Task: estimate the HSE result for a substitutional Pd impurity at the Ga site in luzonite AlGa$_{3}$As$_{4}$ [P$\bar{4}$3m] (ordered alloy).
Answer: Pd–As nearest-neighbour bond length for charge 0 2.40 Å, displacement of Pd from the lattice site in charge state 0 0.26 Å, Pd–As nearest-neighbour bond length for charge -2 2.44 Å and displacement of Pd from the lattice site in charge state -2 0.00 Å